DFT results

We ran PBEsol on the band of the bend of OH bonded to two Hf and Mo (the lower in wavenumber of 2 such; 2 modes per cell) at the reacting site after the step N-H* + MoO2Cl2 → N-MoO2Cl* + HCl on m-HfO₂(001), aminated, with bridging NH₂ and bridging OH densities of 3.8 and 3.8 per nm² respectively (slab model with a cell area of 1.1 nm²) (remark: not checked against measurements; the product may have lower forms; less sure, as it couples to atoms that were held) and found that its infrared intensity (per cell, field normal to the surface) is 19 km/mol.

When bromine in an interstitial position in nickel monosilicide (Pnma) (Br kicks out one Si and occupies its site, HBr and H₂ partial pressures of 1 bar each, neglecting compound formation) is calculated with PBEsol on rescaled r²SCAN geometries (remark: not checked against measurements; the small cell strains the interstitial, raising its energy), the log10 of the solubility in Br atoms per host atom (100 °C) is -82.1, the log10 of the solubility in Br atoms per host atom (400 °C) is -47.8 and the log10 of the solubility in Br atoms per host atom (800 °C) is -31.9.

When Rh in place of one Si atom 4.2 Å below the Si-terminated MnP-type RhSi(011) surface (axes b < a < c) is calculated with rev-vdW-DF2 (remark: this method missed its lab check on pure metals), the substitution energy (Rh taken from solid Rh, Si returned to solid Si) is 3.35 eV.

When a Pca2_1 Hf₀.₅Zr₀.₅O₂(001) ferroelectric capacitor with RuAl(110) top and bottom electrodes in short circuit (8 cation planes thick, ordered alloy, CsCl-type RuAl strained to fit the film, abrupt single-domain model, polarization counted from cubic fluorite, with 1 O added for each outermost cation at its top interface, polarized toward the top interface) is calculated with r²SCAN+rVV10 (remark: not checked against measurements), the out-of-plane electric field in the film (negative if it opposes the polarization) is -0.5 MV/cm.

When interstitial O in amorphous In-Zn-O with an In/Zn atomic ratio of 5/1 (at a site where it relaxes in charge state 0 to a peroxide ion, with O–In bonds of 2.19, 2.20 and 2.64 Å on one O and 2.13 and 2.29 Å on the other) is calculated with HISS (remark: a learned potential made the glass; not checked against measurements, and a related check on crystals missed; a single hole may be bound too weakly; one site in one model; a lower form of another sort isn't counted), the transition level below conduction band (-1/-2) is 1.48 eV and the transition level above valence band (-1/-2) is 1.32 eV.

We ran r²SCAN on HSE06 geometries on a complex of silicon on the zirconium site and silicon on the zirconium site in baddeleyite (zirconia) (charge -1, spin 1/2, about C1 symmetry, nucleus: Zr with 7 O at 2.03 to 2.31 Å, 5.79 Å from the atom with the most spin) (remark: not checked against measurements; this charge is never the stable one) and found that its quadrupole coupling eQVzz/h of ⁹¹Zr is -26.2 MHz.

When titanium on the gallium site in gallium phosphide (charge 0, spin 1/2, about D2 symmetry, nucleus: Ga with 4 P at 2.36 to 2.37 Å, 3.88 Å from the atom with the most spin, mean of 4 alike) is calculated with HSE06 (remark: the isotropic part lacks core polarization), the isotropic ⁶⁹Ga hyperfine coupling a is 2.68 MHz and the axial ⁶⁹Ga hyperfine coupling b (A∥ = a + 2b) is -0.41 MHz.

When the band of the Ir-C stretch of CH3 bonded to Ir (one mode per cell) at the reacting site after the step SiMe3* → SiMe2* + Me* (earlier: SiMe3(NMe2) dissociates at its bond to NMe2) on pristine Ir(111) slab (slab model with a cell area of 1.0 nm²) is calculated with rev-vdW-DF2 (remark: such values missed their lab check in r2SCAN+rVV10; the product may have lower forms), the harmonic wavenumber is 494 cm-1.

We ran r²SCAN+rVV10 on the etch step (*Ge)(*Si)(*SiH)GeH + F2(g) → (*Si)(*SiH)GeHF + *GeF (F2 breaking the Ge-Ge back bond) on H-terminated Si₀.₅Ge₀.₅(100)-(2×1) with one H per dimer atom (Ge bound before reaction to one H (1.54 Å), two Si (2.40 and 2.46 Å) and another Ge (2.44 Å), of which the 2.44 Å bond breaks, 1.22 nm² in-plane cell) (remark: not checked against measurements; one random arrangement of the alloy) and found that its reaction energy (from the separated reactants to the product) is -5.48 eV.

We ran PBEsol on r²SCAN+rVV10 geometries on a shorted capacitor of tetragonal (P4mm) PbZr0.5Ti0.5O3 (001) between Cr(001) electrodes (17 cation planes thick, ending in (Zr,Ti)O2, ordered alloy, bcc Cr strained to fit the film, abrupt single-domain model) (remark: the same calculation in HSE06 missed its lab check; carriers spilled into the film in r2SCAN+rVV10, so barriers and fields reflect a pinned band edge, not the interface) and found that its electron barrier (interface that the polarization points away from) is 0.47 eV, its electron barrier (interface that the polarization points toward) is -0.10 eV, its hole barrier (interface that the polarization points away from) is 1.93 eV and its hole barrier (interface that the polarization points toward) is 2.50 eV.

When the reaction AlH2(dmap)* → AlH(dmap)* + H* on Al-terminated Ni2Al3(10-11) (dmap: 1-dimethylamino-2-propoxide) is calculated with harmonic transition-state theory on optB88-vdW//rev-vdW-DF2 (remark: the same calculation in rev-vdW-DF2 missed its lab check on barriers), the log10 of the forward rate constant in s⁻¹ (200 °C) is 8.2, the log10 of the forward rate constant in s⁻¹ (300 °C) is 9.1, the log10 of the forward rate constant in s⁻¹ (400 °C) is 9.8, the log10 of the backward rate constant in s⁻¹ (300 °C, per site at unit coverages) is 8.6 and the log10 of the reaction probability per collision from the gas (300 °C) is 0.0.

When the reaction TaCl5* → TaCl4* + Cl* on Si-terminated TaSi2(10-12) precovered with 7.9 Cl per nm² (1.53 nm² cell) is calculated with r²SCAN+rVV10//rev-vdW-DF2 (remark: the same calculation in rev-vdW-DF2 missed its lab check on clean surfaces' barriers; the layer has a lower arrangement that the search missed; the saddle has no imaginary mode on a rigid slab; the surface itself rearranges; counts from the reactant's rearranged layer; the top may be too high, as its layer is in a higher form than the reactant's; may include a further rebuilding of the surface), the energy of the transition state relative to the gas-phase reactant is 1.49 eV.